compound  symmetry  case  method  remark  result
C4H6P10  P21/c, #14  -  HISS  -  calculated energy gap 0.60 eV
Pd6MnNiS8  P2/m, #10  -  DFT-r2SCAN  -  total magnetic moment per atom 0.25 μB/atom
Ti2SnSe6  P-31m, #162  applied [11-20]–[1-100] shear of +2.4%  DFT (LDA)  -  density of states within about 0.2 eV of the Fermi energy 0.380 states/eV per atom
2H-niobium disulfide  P63/mmc, #194  +1.5% uniaxial deformation along [1-100]  r2SCAN+D3(BJ)  -  average lateral strain -0.348 %
HfMoNb  P4/nmm, #129  -  PET-OMAD-S (machine-learned potential)  without LO-TO splitting  ω_max(Γ) 231 cm^-1
C6H6N2O4S  Cc, #9  applied [001]–[010] shear of +2.25%  HSE06+D3  -  mean nearest-neighbour (NN) spacing 1.180 Å; minimum first-shell coordination distance d_min of O 1.222 Å; distance from oxygen to the furthest atom in its first coordination sphere 1.425 Å
Cd6S2Se3Te  Pm, #6  -  GLLB-SC  -  calculated energy gap 1.09 eV
Pb3Si4C2Ge5  R3m  -  DFT-PBEsol  -  density of states within about 0.4 eV of the Fermi energy 0.233 states/eV per atom
MnTeS2  R-3m  -  DFT (LDA)  -  total magnetic moment per atom 0.48 μB/atom
cesium hexachlorocerate(IV)  P-3m1, #164  -  DFT-HSE06  -  calculated energy gap 3.39 eV
Sb3Te4  P63/m  -  DFT-HSE06  -  ΔHf 0.07 eV/atom
Rb3TcO4  I-42m, #121  -  WC  -  electron effective mass m* 1.46 m_e
zinc-blende HgSe  F-43m  +4.5% shear strain between [001] and [110]  PET-OMat-S (machine-learned potential)  -  strain energy 4.172 meV atom⁻¹; shear stress 0.983 GPa
CuFe2Se4  C2/m, #12  -  DFT-r2SCAN  -  lattice parameter a 12.93 Å; lattice constant b 3.596 Å; cell parameter along the c axis 6.218 Å; calculated density 6.369 g cm⁻³; mean nearest-neighbour (NN) spacing 2.494 Å; angle between the a and c axes of the conventional cell 117.6 °
cobalt monoboride  I41/amd, #141  (001)-plane biaxial strain: -1%  DFT-r2SCAN  -  out-of-plane strain ε⊥ for the (001) orientation 0.816 %
TaMoCN  P3m1, #156  P3m1 chemical order, 6% hetero-pairs  r2SCAN-L  -  calculated energy gap 0.00 eV
In3GaTe4  -  sheet, -0.75% uniaxial strain along a shortest lattice vector  DFT-r2SCAN  doubtful  electron affinity χ 3.94 eV
CrCo7  P4/mmm, #123  (001)-plane biaxial strain: -3%  TASK  -  density of states within about 0.2 eV of the Fermi energy 0.998 states/eV per atom; spin polarization around the Fermi energy -16.46 %; maximum local spin moment 2.460 μB
gallium vanadate  Cmmm, #65  -  RPA@r2SCAN  -  ΔHf -2.12 eV/atom
MnNiN2  I-42d, #122  -  optB86b-vdW  -  density of states within about 0.2 eV of the Fermi energy 0.736 states/eV per atom
HfTiSnS6  Cm, #8  -  r2SCAN+D3(BJ)  -  mean Ti-site bond distance (CN = 6) 2.452 Å
MoOs3  Pmmn  +1.5% biaxial strain in the (100) plane, other dimensions held  DFT-r2SCAN  -  density of states within about 0.2 eV of the Fermi energy 0.763 states/eV per atom; strain energy 17.23 meV atom⁻¹; average in-plane stress (tensile positive) 12.26 GPa
V4Pd  Fmmm  at 12 GPa  DFT-PBEsol  -  K0 254 GPa
ordered In0.25Ga0.75Sb0.5As0.5  R3m, #160  8 GPa  DFT-PBEsol  -  isotropic shear modulus μ (Hill approximation) 30.37 GPa; isotropic Young's modulus in the Voigt–Reuss–Hill (VRH) scheme 81.95 GPa; C11 136.8 GPa; C12 71.29 GPa; C13 61.63 GPa; C33 153.2 GPa